DFT results

r²SCAN+rVV10 predicts that ordered InSb0.2As0.4P0.4 (C2) has a magnetic moment per atom of 0.0 μ_B/atom. r2SCAN meta-GGA predicts that YHfPt6 (R-3m) has a magnetic moment per atom of 0.0 μ_B/atom. r2SCAN meta-GGA predicts that Bi2MnY (P63/mmc) has a magnetic moment per atom of 1.0 μ_B/atom. r2SCAN meta-GGA predicts that TlNi17Nb3Ta2Sb2 (P4/mmm) has a magnetic moment per atom of 0.0 μ_B/atom. HSE06 hybrid DFT predicts that TaIn3O7 (C2221) has a magnetic moment per atom of 0.0 μ_B/atom. r2SCAN meta-GGA predicts that AlMgLi (Fddd) has a magnetic moment per atom of 0.0 μ_B/atom. r²SCAN+rVV10 gives InZn2LiSeS3 (P2/m) a magnetic moment per atom of 0.0 μ_B/atom. r²SCANh predicts that IrSn7HfGa15O40 (P1) has a magnetic moment per atom of 0.0 μ_B/atom. r²SCAN+D4 predicts that 3R graphite (carbon) has a magnetic moment per atom of 0.0 μ_B/atom. r²SCAN+rVV10 predicts that CaU2O2Cl10 (P-1) has a magnetic moment per atom of 0.0 μ_B/atom. r²SCAN+rVV10 predicts that Cr3Al7Te14 (R-3) (remark: the magnetic order is undecided) has a magnetic moment per atom of 0.5 μ_B/atom. r2SCAN meta-GGA gives InCsSe (Cmcm) a magnetic moment per atom of 0.0 μ_B/atom. DFT (PBEsol) gives PbMoTaHf (C2/m) a magnetic moment per atom of 0.0 μ_B/atom. HSE06 hybrid DFT gives Pa2CdO6 (P-31m) a magnetic moment per atom of 0.0 μ_B/atom. r2SCAN meta-GGA gives CaCeNb2O8 (C2) a magnetic moment per atom of 0.0 μ_B/atom. r2SCAN meta-GGA gives bismuth tetroxide (BiO2) (P21) a magnetic moment per atom of 0.0 μ_B/atom.